Computed values

Within r²SCAN, from the optical spectrum, Cs2Au3 [Immm] is found to have a Drude plasma energy ħω_p of 3.72 eV.
Within r²SCAN+rVV10, from the optical spectrum, Cu11CoIn4S16 [P-4m2] (wavelength: 555, thickness: 200) is found to have a Drude plasma energy ħω_p of 2.74 eV.
Within r²SCAN, from the optical spectrum, L10 NiCu [P4/mmm] is found to have a Drude plasma energy ħω_p of 6.39 eV.
Within r²SCAN, from the optical spectrum, W5O14 [Cmmm] is found to have a Drude plasma energy ħω_p of 3.39 eV.
Within r²SCAN+rVV10, from the optical spectrum, Zn4Sb3Te [I-42m] is found to have a Drude plasma energy ħω_p of 3.86 eV.
Within r²SCAN, from the optical spectrum, Sc20Zr7N26 [R3m] (wavelength: 555, thickness: 200) is found to have a Drude plasma energy ħω_p of 3.90 eV.
Within r²SCAN, from the optical spectrum, Mg15Ti2O14NF4 [P2/m] is found to have a Drude plasma energy ħω_p of 2.04 eV.
Within r²SCAN, from the optical spectrum, Ruddlesden-Popper distrontium iridium tetroxide is found to have a Drude plasma energy ħω_p of 2.35 eV.